formula	space group	functional	mean atomic volume [Å3/atom]
Fe<sub>3</sub>Co<sub>3</sub>PtNi<sub>5</sub>	Pm, monoclinic	DFT-PBEsol	11.0